[LDA] LaYO3 (P-3m1), -0.8% biaxial strain in the (0001) plane: lattice constant a = 3.722 Å, lattice constant c = 11.78 Å, density = 6.482 g/cm³, mean distance to the nearest neighbour = 2.307 Å, shortest distance from La to its first shell of neighbours = 2.270 Å, longest distance from La to its first shell of neighbours = 2.629 Å